Compound; Space group; System; Functional; Remark; Result
triclinic Y6CoBr10 (001) surface; P-1; t_film = 8.4 Å; r2SCAN meta-GGA; -; ionization potential (IP) 4.22 eV
tetragonal Zr5NbCN5; P4/mmm; -; r2SCAN meta-GGA; -; "a 3.235 Å; unit cell dimension c 13.78 Å"
monoclinic CrPd2O6; C2/m; -; rVV10; -; B_0 77 GPa
trigonal Pt2Si; P31m; substitutional Cr impurity at the Si site (9-fold site), sublattice concentration 1/9; MS0; -; "density of states N(E) averaged over approximately E_F ± 0.4 eV 0.287 states/eV per atom; near-E_F spin polarization 18.58 %; cell spin magnetic moment 2.814 Bohr magnetons; maximum local spin moment 2.616 Bohr magnetons"
La5PtZn4; P4/mmm; (110) surface, 7.8 Å film; HSE06 hybrid DFT; doubtful: it includes the strain energy of another functional's geometry; surface energy per unit area 0.83 J/m2
tetragonal SrSnS2F (100) surface; P4/nmm; t_film = 5.8 Å; HSE06 hybrid DFT; -; work function 5.11 eV
UCuGe; P-6m2; -; HSE06 hybrid DFT; doubtful: it includes the strain energy of another functional's geometry; E_f -0.52 eV atom⁻¹
tetragonal Pd3ZnIn2; P4/mmm; -; HSE06 hybrid DFT; doubtful: it includes the strain energy of another functional's geometry; E_f -0.70 eV atom⁻¹
monoclinic Ta4CN; C2/m; neutral native N interstitial, 36 atoms per supercell, pure elements as reference; HSE06 hybrid DFT; doubtful: it includes the strain energy of another functional's geometry; E_f -0.93 eV
hexagonal HfTiAsP; P63mc; substitutional Te impurity at the P site, sublattice concentration 1/8; r2SCAN-L; -; ΔE_sub 2.27 eV
monoclinic MgCdSe2; Cm; -; DFT (PBEsol); -; E_f -0.89 eV atom⁻¹
monoclinic CaMg6Cu6; C2/m; neutral Cu vacancy (site 2 of 2), 26 atoms/cell; r2SCAN meta-GGA; -; density of states N(E) averaged over approximately E_F ± 0.4 eV 0.409 states/eV per atom
InTe; R-3m; sheet, 3 layers; DFT-LDA; -; electron band mass 0.11 m0
Zn2CdHgSe4; I-42m; -; r2SCAN meta-GGA; -; volume 25.8 Å^3/atom
triclinic Ta2Mo3S5Se5; P1; substitutional Sb impurity at the Mo site (next to 4 S and 2 Se), sublattice concentration 1/6; r2SCAN+rVV10; -; ΔE_sub 4.32 eV
CuMoO4-III; -; substitutional Re impurity at the Cu site, sublattice concentration 1/4; LC-ωPBE; not the ground state; "computed E_gap (HOMO-LUMO) 4.416 eV; cell spin magnetic moment 2 Bohr magnetons; maximum local spin moment 1.206 Bohr magnetons"
VIr8Ni2; C2/m; (100) surface, 13.0 Å film; HSE06 hybrid DFT; -; density of states N(E) averaged over approximately E_F ± 0.2 eV 0.690 states/eV per atom
SrMgZn; -; (001) film, about 8 Å thick (on the ordered crystal's own axes), with Ba for the outermost Sr; LDA+U+SOC; -; density of states N(E) averaged over approximately E_F ± 0.2 eV 0.819 states/eV per atom
MgWPt2; P4/mmm; -; HISS; -; density of states N(E) averaged over approximately E_F ± 0.4 eV 0.371 states/eV per atom
triclinic Sr9Al8SnSi18; P1; middle one of the dopant pairs; SOGGA11; -; density of states N(E) averaged over approximately E_F ± 0.4 eV 0.220 states/eV per atom
tetragonal Pt5Al (110) surface; P4/mmm; t_film = 3.9 Å; r2SCAN meta-GGA; -; density of states N(E) averaged over approximately E_F ± 0.2 eV 1.096 states/eV per atom
Hg2Zn3Se2Te3; R3m; (11-20) surface, 8.6 Å film; DFT (PBEsol); -; computed minimum vertical band gap 1.023 eV
BaNi3P2; C2/m; -; SevenNet-0 (machine-learned potential); without LO-TO splitting; top zone-centre optical mode 378 cm^-1
Hf2PbC; P63/mmc; -; r2SCAN meta-GGA; -; volume 17.9 Å^3/atom